DFT results

Formula & Space group & System & Functional & Remark & Result \\
\hline
the reaction SiHF* → SiH* + F* on Si-terminated Mo5Si3(110) & - & - & r2SCAN+rVV10//rev-vdW-DF2 & not checked against measurements & reaction energy (each species adsorbed separately) 0.26 eV \\
fluorosilicate glass (SiOF) with 7 atomic percent fluorine (model composition Si36F8O68) & - & one Ar atom, bottleneck geometry for a single cell: centre to nearest atom of the empty glass 2.44 Å, shortest guest–glass separation Ar···F 2.76 Å & r2SCAN+rVV10 & the glass is a bond-switching model & length of the hop over the barrier 5.3 Å; largest net move of an atom of the glass in the hop over the barrier 0.7 Å; barrier of that single hop from its shallower side (at coarser settings) 0.24 eV; barrier of that single hop from its deeper side (at coarser settings) 0.26 eV \\
ZnInGaO4 & R3m & La on In's site & DD-RSH-CAM & this charge state isn't settled & distance from the La atom to its nearest neighbour, O (charge +2) 2.24 Å; displacement of the La atom from the lattice site (charge +2) 0.75 Å; distance from the La atom to its nearest neighbour, O (charge +1) 2.26 Å; displacement of the La atom from the lattice site (charge +1) 0.12 Å; distance from the La atom to its nearest neighbour, O (charge 0) 2.37 Å; displacement of the La atom from the lattice site (charge 0) 0.03 Å \\
gas-phase dissociative electron attachment e⁻ + MoCl4(NCMe) → MoCl3(NCMe)⁻ + Cl & - & NCMe: acetonitrile & B2GP-PLYP-D3(BJ)//ωB97X-D3(BJ) & not checked against measurements & thermochemical threshold energy at 0 K 1.33 eV \\
perovskite (SrTiO3)_4 containing 1 Ti-site Sc and 1 O-site F & - & most favorable arrangement found, cell and ions relaxed, space group P1, referred to pseudo-cubic axes a ≤ b ≤ c & r2SCAN+rVV10 & not checked against measurements & lattice constant a 3.899 Å; lattice constant b 3.949 Å; lattice constant c 3.968 Å; volume per formula unit 61.11 Å³; mean bond angle at the anions that join octahedra 167.9 degrees; largest deviation of a cell angle from 90° 0.1 degrees \\
gallium zinc oxide (amorphous, 1 Ga per 2 Zn) & - & metal with a share of the trapped electrons at an O vacancy holding one H (charge -1; with two electrons trapped on metals) & r2SCAN ΔSCF & not checked against measurements; a learned potential made the glass; some sites include a lasting rearrangement of the glass; most sites are probably less stable than at charge +1 & scatter (1σ) of the core-level Ga 2p binding-energy shift (over 4 sites where that is Ga) 0.22 eV \\
ordered Hf0.5Zr0.5O2 & Pc & Si_Hf–C_O complex, polar orthorhombic phase, Hf and Zr in alternate (001) planes, charge +4, at a 4-fold site of O, C1 symmetry, local vibrational mode: the highest of 5, an asymmetric O-C-Si stretch & PBEsol at r2SCAN's lattice & its lab check passed, but had no case like this & harmonic wavenumber 1409 cm-1 \\
t-phase Hf0.5Zr0.5O2 (P42/nmc) with 12.5% Gd (cation-site basis) and 3.12% compensating O vacancies (O-site basis) & - & coherent with the (001) plane of the polar phase at -2% biaxial strain, in its own most stable orientation, one SQS supercell (Hf14Zr14Gd4O62) & DFT-PBEsol & the same calculation in r2SCAN+rVV10 missed its lab check; the tetragonal cell is distorted, and is tetragonal only on average; nearer to cubic than to tetragonal & mean static permittivity (at fixed strain) 28.4; static permittivity normal to the film (at fixed strain, with its fourfold axis along the film's normal) 24.9; lowest principal static permittivity (at fixed strain) 24.7; middle principal static permittivity (at fixed strain) 28.8; highest principal static permittivity (at fixed strain) 31.7 \\
the reactant complex of the gas-phase insertion IrCl(CO)3 + SiCl2 → Ir(SiCl3)(CO)3 & - & singlet & ωB97X-D3(BJ) & - & entropy at 298 K and 1 bar relative to the separated reactants -175.9 J/(mol K); total Hirshfeld charge on the first reactant's atoms -0.08 e \\
AlN (amorphous) & - & reaction Al-N + H2 → Al-H + H-N of one molecule with one Al-N bond, at one representative 1.97 Å Al–N bond, attacked Al coordinated by 4 N, leaving N by 4 Al at 89°, 107° and 112° to that bond & r2SCAN on r2SCAN+rVV10 geometries & not checked against measurements; a learned potential made the glass; the search is unsure in glasses with a metal & energy of the molecule beside the bond before it reacts (relative to the free gas and the empty glass) 1.39 eV \\
gas-phase dissociative electron attachment e⁻ + InEt2 → InEt⁻ + C2H5 & - & - & PBE0-D3(BJ)//ωB97X-D3(BJ) & not checked against measurements & thermochemical threshold energy at 0 K 0.64 eV \\
IrAl(110)/Pca2_1-Hf0.5Zr0.5O2(001)/IrAl(110) heterostructure under short-circuit boundary conditions & - & 8 cation planes thick, ordered alloy, CsCl-type IrAl strained to fit the film, abrupt single-domain model, polarization counted from cubic fluorite, polarized from bottom to top, with one O vacancy in the outermost layer at the bottom interface, one per 79 Å², neutral cell, planes counted from the interface that the polarization points away from & r2SCAN+rVV10 & not checked against measurements & defect-induced band shift relative to the Fermi level in cation plane 1 -0.02 eV; defect-induced band shift relative to the Fermi level in cation plane 2 -0.06 eV; defect-induced band shift relative to the Fermi level in cation plane 3 -0.01 eV; defect-induced band shift relative to the Fermi level in cation plane 4 0.00 eV; defect-induced band shift relative to the Fermi level in cation plane 5 0.00 eV; defect-induced band shift relative to the Fermi level in cation plane 6 0.00 eV \\
hydroxylated m-HfO2(001) slab with 7.6 bridge-bonded OH per nm² of surface & - & surface O atom (bonded to H and 2 Hf; level with the surface's top heavy atom; one of 4 alike) & PBEsol ΔSCF on r2SCAN+rVV10 geometries & its lab check passed, but had no case like this & core-level O 1s binding energy (from the vacuum level, calibrated to one measured line) 536.48 eV; core-level O 1s binding-energy shift (relative to the substrate's own line) 1.08 eV \\
gas-phase reaction Hf(nPr)(OMe)3 → Hf(OMe)3 + nPr & - & - & ωB97M-V//PBE0-D3(BJ) & not checked against measurements & bond dissociation enthalpy at 298 K 304.5 kJ/mol; Gibbs energy of reaction at 298 K and 1 bar 240 kJ/mol; Gibbs energy of reaction at 500 K and 1 bar 194 kJ/mol; Gibbs energy of reaction at 700 K and 1 bar 147 kJ/mol \\
tungstenite (tungsten disulfide) & P6_3/mmc & Ti_i center & r2SCAN+rVV10 & - & Bader charge of the Ti atom (defect charge +2) 1.49 e; Bader charge of the Ti atom (defect charge +1) 1.32 e; Bader charge of the Ti atom (defect charge 0) 1.31 e \\
gaseous Ru(CO)(PF3) & - & name: carbonyl(trifluorophosphine)ruthenium & CCSD(T)//ωB97X-D3(BJ) & not checked against measurements; a ground state's spin is unsure & vertical ionization energy 7.81 eV; adiabatic ionization energy 7.50 eV; vertical electron affinity 1.13 eV; adiabatic electron affinity 1.54 eV \\
appearance of Cl⁺ from gaseous YCl3(OH2) under electron impact (co-products: YCl2(OH2) + 2 e⁻) & - & - & ωB97M-V//ωB97X-D3(BJ) & not checked against measurements & thermochemical threshold energy at 0 K 18.63 eV \\
amorphous Si3N4 with 4.3 NH2 and 4.3 NH per nm², carrying the product of RuO4 → RuO4* (with new covalent bonds) & - & reaction RuO2(μ-O)2* + H2 → (RuO2(μ-O)2·H2)* (with its H-H bond parted), 1.16 nm² cell, gas at 10 Pa & transition-state theory on HSE06-D3(BJ)//r2SCAN+rVV10 & not checked against measurements; a spin crossing wasn't calculated; its edge-sharing tetrahedra may be unusually reactive; one patch of a glass that a learned potential made; the precursor's own reaction is doubtful; the slab has a lower form & Arrhenius activation energy of the reaction from the adsorbed state (250 °C) 0.79 eV; log10 of the rate constant of the reaction from the adsorbed state in s⁻¹ (250 °C) 2.7; log10 of the reverse rate constant in s⁻¹ (250 °C) -18.5; log10 of the reaction probability per collision (250 °C) -10.1 \\
H–Ba pair (neutral atoms, isolated) & - & lowest-lying state found, measured from the free-atom dissociation limit & scalar-relativistic PBE0 & not checked against measurements & interaction energy (0.6 Å apart) 92.55 eV; interaction energy (0.7 Å apart) 58.32 eV; interaction energy (0.8 Å apart) 37.18 eV; interaction energy (0.9 Å apart) 23.94 eV; interaction energy (1 Å apart) 15.51 eV; interaction energy (1.1 Å apart) 9.992 eV \\
dissociation of gaseous V(SH)3⁻ into V(SH)2 and SH⁻ & - & - & ωB97M-V//ωB97X-D3(BJ) & not checked against measurements & dissociation energy at 0 K 3.06 eV \\
bare InP(110) & - & reaction P2(g) → P2* (adsorption of a growth species), slab area 1.47 nm² per cell & r2SCAN+rVV10 & - & change in the cell's outward dipole (with the molecule adsorbed, from the slab before adsorption) -0.22 e Å \\
Si(100)-(2×1), with one Cl on each dimer atom & - & one impact of a neutral 50 eV Ar atom, incident along the normal, aimed at a point 0.1 Å from the highest atom, which is Cl, on a line that passes 0.10 Å from Cl 1.9 Å above the top and 0.67 Å from Si at the top, slab at 0 K & DFT-r2SCAN & not checked against measurements; one trajectory, not a mean & lasting energy change (of the relaxed slab and whatever left it, at rest, over the untouched slab and the free projectile) 9.89 eV \\
cubic BAs & F-43m & vacancy of B, in its lowest form at each charge & DFT-r2SCAN & the spin is unsure; not checked against measurements & relaxation volume (charge 0) -0.4 Å³; slope of the formation energy with tensile biaxial strain in the (001) plane (charge 0) 5 meV/%; slope of the formation energy with tensile strain under uniaxial stress along [110] (charge 0) 3 meV/% \\
SiO2(101) surface (α-cristobalite) bearing 4.9 OH/nm² as single silanols & - & reaction O-H* + Si2Cl6 → O-Si(SiCl3)Cl2* + HCl (first ligand exchange; SiCl3 = trichlorosilyl), periodic surface cell, 1.63 nm² & r2SCAN+rVV10 & - & length of the new Si-O bond in the product 1.60 Å \\
NH2NH adsorbed on Ru(0001) precovered with 1.3 dmbd per nm² & - & 1.59 nm² cell, dmbd: 2,3-dimethylbutadiene & optB88-vdW//rev-vdW-DF2 & the same calculation in rev-vdW-DF2 missed its lab check on clean surfaces & formation energy (against NH3(g) and H2(g)) 0.38 eV \\
amorphous indium gallium zinc oxide with an atomic ratio of In:Ga:Zn = 1:1:4 & - & In atom (bonded to 5 O; 3.80 Å from the defect) at an O vacancy (charge +2; the missing O was bonded to 2 In and 2 Zn; nearest metals Zn at 2.4 Å, In at 2.4 Å, In at 2.4 Å, Zn at 2.9 Å and Zn at 3.4 Å) & DFT-r2SCAN & such values missed their lab check, which had only other elements; a learned potential made the glass & quadrupole coupling C_Q of ¹¹⁵In -252 MHz; field-gradient asymmetry η 0.78 \\
slab of GaN with SiO2-covered polar faces & - & N atom (bonded to 4 Ga at 1.94 to 1.95 Å; 5.9 Å into the GaN from the interface at the N face (000-1) of GaN) in a stack & PBEsol ΔSCF on HSE06 geometries & atoms' shifts narrowly missed their lab check; one small model of the interface & core-level N 1s binding-energy shift (relative to the mean line inside the GaN) -0.02 eV; initial-state part of the N 1s shift (relative to the mean line inside the GaN) -0.02 eV; final-state (screening) part of the N 1s shift (relative to the mean line inside the GaN) 0.00 eV \\
amorphous indium gallium zinc oxide with an atomic ratio of In:Ga:Zn = 4:1:1 & - & Zn atom (bonded to 4 O; 3.73 Å from the defect) at an O vacancy (charge 0; the missing O was bonded to 1 In, 1 Ga and 2 Zn; nearest metals Ga at 1.6 Å, In at 1.7 Å, Zn at 2.4 Å, Zn at 2.5 Å and Zn at 3.5 Å) & DFT-r2SCAN & such values missed their lab check; a learned potential made the glass; the sign means little, as η is near 1 & quadrupole coupling C_Q of ⁶⁷Zn 21.3 MHz; field-gradient asymmetry η 1 \\
B substituting for Si at the coincidence interface of tetragonal MoSi2(110) with Si-terminated 3C-SiC(111) & - & A = 0.71 nm² per solute, coincidence lattice of 4:9 surface meshes, azimuthal rotation 0.1°, SiC strained by -2% and -2.3% & DFT-PBEsol & the same calculation in r2SCAN missed its lab check; an idealized interface, with no sites tried inside the SiC & Rice-Wang change in the work of separation per solute atom (negative if embrittling) (solute on the MoSi2 fracture surface) -0.08 eV \\
adsorbate-free Rh (111) facet & - & Cl atom (bonded to 3 Rh of the surface) of the adsorbed product of the step HfCl4 → HfCl3* + Cl*, 1.01 nm⁻² coverage & RPBE ΔSCF on r2SCAN+rVV10 geometries & its lab check passed, but had no case like this; the product may have lower forms & core-level Cl 2p3/2 binding energy (from the Fermi level, calibrated to one measured line) 198.62 eV \\
cobalt (Co) & P6_3/mmc & compressed along the [0001] axis, cell otherwise free to relax & DFT-PBEsol & - & distance between the Co-Co neighbours that the load stretches most (at 10% compressive strain) 2.539 Å; distance between the Co-Co neighbours that the load stretches most (at 12% compressive strain) 2.560 Å; distance between the Co-Co neighbours that the load stretches most (at 14% compressive strain) 2.591 Å; distance between the Co-Co neighbours that the load stretches most (at 16% compressive strain) 2.632 Å; distance between the Co-Co neighbours that the load stretches most (at 17% compressive strain) 2.657 Å; distance between the Co-Co neighbours that the load stretches most (at 18% compressive strain) 2.690 Å \\
TiCl4 adsorbate on a GaAs(100)-(2×2) slab ending in As dimers that each hold one H atom & - & intact molecule, surface coverage 0.78 nm^-2 & r2SCAN+rVV10 & - & deformation energy of the surface 0.19 eV; deformation energy of the adsorbate 1.01 eV; interaction energy of the deformed adsorbate and surface -1.93 eV; nonlocal dispersion term of the adsorption energy -0.45 eV; zero-point energy change on adsorption 0.01 eV; highest harmonic wavenumber of the adsorbate 469 cm-1 \\